Calculations on the tetragonal BeHg3S4 (100) surface in I-42m, no. 121 (14.0 Å thin film) with HSE06 hybrid DFT yield an average nearest-neighbor distance of 2.252 Å, a z_max − z_min of the slab's atomic positions of 14.39 Å and a minimum interatomic distance of 2.037 Å.
With r²SCAN+rVV10, we obtain for the (110) surface of TaCoCuAl in F-43m (10.5 Å film) an electron work function of 4.82 eV.
Calculations on the orthorhombic GeNbNi (010) surface in Pnma, no. 62 (5.6 Å thin film) with HSE06 hybrid DFT yield a mean density of states in a window of roughly ±0.2 eV centred on E_F of 0.518 states/eV per atom.
Calculations on the monoclinic Co3Ni2Ru2 (010) surface in Cm, no. 8 (7.1 Å thin film) with HSE06 hybrid DFT (remark: doubtful) yield an electron work function of 4.37 eV.
Calculations on Pb substituting for Bi in Cs2InBiI6 in R-3 (1 in 4) with r2SCAN meta-GGA (remark: doubtful) yield a substitutional energy of -0.59 eV.
With r2SCAN meta-GGA, we obtain for a neutral As interstitial in La2Ir4GeAs3 in P-4m2 (30-atom cell) a largest displacement of a host atom of 0.490 Å.
Calculations on the tetragonal As4CdGeIn2 (100) surface in I-42m, no. 121 (12.0 Å thin film) with r2SCAN meta-GGA yield an average nearest-neighbor distance of 2.525 Å, a z_max − z_min of the slab's atomic positions of 12.92 Å and a minimum interatomic distance of 2.397 Å.
Calculations on the point defect V_Ti^{×} (site 2 of 2) in tetragonal HfN4Ti3 in I4/mmm, no. 139 (relative to the pure elements, supercell of 32 atoms) with MS-B86bl (remark: doubtful: it includes the strain energy of another functional's geometry) yield a ΔE_f of 2.75 eV.
Calculations on the point defect Ge_W in 2H-Se2W (sublattice concentration 1/18) with BEEF-vdW yield a calculated widest band gap in the vicinity of the Fermi level of 0.386 eV and a calculated energy gap between occupied and unoccupied states of 0.000 eV. Experiment gives undoped Se2W (layer-type, P63/mmc) a band gap of 1.2 eV.
Calculations on hexagonal Ba3Sb3Sr2 in P63/mcm, no. 193 with DFT (PBEsol) yield a mean density of states in a window of roughly ±0.4 eV centred on E_F of 0.466 states/eV per atom.
With DFT-LDA, we obtain for the point defect V_As^{×} in rhombohedral AsGa2N in R3m, no. 160 (supercell of 28 atoms) a mean density of states in a window of roughly ±0.4 eV centred on E_F of 0.101 states/eV per atom.
Calculations on orthorhombic BCuSc in Cmcm, no. 63 with PET-MAD-S 1.6 (machine-learned potential) yield an arithmetic mean of the Voigt and Reuss shear moduli of 67.98 GPa, a Young's modulus E in the Hill approximation of 171.9 GPa, a Poisson's ratio (Hill) of 0.264, a longitudinal wave velocity of the polycrystalline aggregate of 6.380 km/s, a speed of sound (shear waves, polycrystal) of 3.611 km/s and a θ_D from elastic constants of 512.9 K.
With rev-vdW-DF2, we obtain for a sheet of Hf4SnS10 in C2/m (1 layer) a calculated bandgap of 0.98 eV.
With r²SCAN+D3(BJ), we obtain for the orthorhombic AlIn2NP2 (010) surface in Imm2, no. 44 (5.9 Å thin film) a CBM depth below vacuum of 4.39 eV.
Calculations on monoclinic Cd4S3Te in Cm, no. 8 with TM yield a strong-absorption onset (α = 10 μm⁻¹) of 2.657 eV, a R(589 nm) of 22.62 %, a refractive index n (λ = 589 nm) of 2.782, a 589 nm extinction coefficient of 0.280, a refractive index n (λ = 193 nm) of 1.952 and a 193 nm extinction coefficient of 1.613.
With MACE-MPA-0 (machine-learned potential), we obtain for trigonal Ga4In2PSb5 in P3m1, no. 156 an E_form of -0.13 eV per atom.
Calculations on the point defect Ru_Cu in orthorhombic CuO2Sr (sublattice concentration 1/8) with HSE06 hybrid DFT (remark: doubtful: the run may have ended in a false, metastable or unconverged electronic or spin state) yield a spin polarization near E_F of 11.20 % and a total magnetization of the cell of 1.777 μ_B.
With r2SCAN meta-GGA, we obtain for the point defect V_Mo^{×} (next to 7 Ge and 2 Si) in monoclinic Ge6Mo3Si2Ta in Pm, no. 6 (supercell of 24 atoms) a mean density of states in a window of roughly ±0.4 eV centred on E_F of 0.301 states/eV per atom.
Calculations on the (100) surface of Ba4AsBr5 in Immm (9.7 Å film) with r²SCAN+rVV10 yield a calculated direct band gap of 1.252 eV.
With HSEsol, we obtain for the point defect Ta_Mo in a sheet of MgMoO6Te (sublattice concentration 1/4) a calculated widest band gap in the vicinity of the Fermi level of 2.600 eV, a calculated energy gap between occupied and unoccupied states of 0.982 eV, a total magnetization of the cell of 1 μ_B and a largest on-site spin moment of 0.221 μ_B.
Calculations on the (110) surface of AgCuIn2Bi2 in F222 (4.8 Å film) with r2SCAN meta-GGA (remark: doubtful) yield an electron work function of 4.08 eV.
Calculations on the tetragonal Ni8P (100) surface in I4/mmm, no. 139 (10.9 Å thin film) with r2SCAN meta-GGA (remark: doubtful) yield an electron work function of 4.39 eV.
Calculations on triclinic BrCrTe in P-1, no. 2 with HSE06 hybrid DFT yield a total magnetic moment per atom of 1.00 μB/atom.
With SevenNet-0 (machine-learned potential), we obtain for SrIr4Ga2Ge4 in I-42m a volume per atom of 18.8 Å3/atom.
Calculations on Ca substituting for Ba (site 1 of 2) in BaTiO3 in C2221 (1 in 6) with r2SCAN meta-GGA yield a cell length a of 5.752 Å, a b lattice parameter of 9.859 Å, a lattice parameter c of 13.97 Å and a ΔV_atom/V_atom of -0.869 %.
With v2-sregTM, we obtain for the orthorhombic CaIrMg2 (100) surface in Cmcm, no. 63 (10.6 Å thin film) (remark: doubtful) a mean density of states in a window of roughly ±0.2 eV centred on E_F of 0.508 states/eV per atom.
With HSE06 hybrid DFT, we obtain for the point defect Pb_Sn^{×} (site 3 of 3) in monoclinic Pb4S5Se2Sn3 in Cm, no. 8 (supercell of 42 atoms) a calculated widest band gap in the vicinity of the Fermi level of 0.319 eV and a calculated energy gap between occupied and unoccupied states of 0.319 eV.
Calculations on a thin (11-20)-oriented layer of BaGeZn (t ≈ 9 Å, outermost Ba atoms replaced with La) with optB88-vdW yield an electron work function of 3.18 eV.
With MACE-MPA-0 (machine-learned potential), we obtain for La4FeCo3Sn4N4 in I-42m an arithmetic mean of the Voigt and Reuss shear moduli of 19.49 GPa, a Young's modulus E in the Hill approximation of 54.74 GPa, a Γ-point frequency of the computational cell's topmost phonon branch of 418.9 cm-1, an E_mix (ref. LaCoSnN and LaFeSnN, both P4/nmm) of 12.01 meV per atom, a Poisson's ratio (Hill) of 0.405 and a longitudinal wave velocity of the polycrystalline aggregate of 4.000 km/s.
With HSE06 hybrid DFT, we obtain for rhombohedral Cd2S5Te2Zn5 in R3m, no. 160 a calculated widest band gap in the vicinity of the Fermi level of 1.032 eV and a calculated energy gap between occupied and unoccupied states of 1.032 eV.
With AM05, we obtain for the point defect Ge_Al in tetragonal AlCaCu2S4 in I-42m, no. 121 (sublattice concentration 1/4) a mean density of states in a window of roughly ±0.4 eV centred on E_F of 0.347 states/eV per atom.
With r2SCAN meta-GGA, we obtain for the monoclinic Br2I2In2Sn (110) surface in C2/m, no. 12 (12.4 Å thin film) a CBM depth below vacuum of 3.67 eV.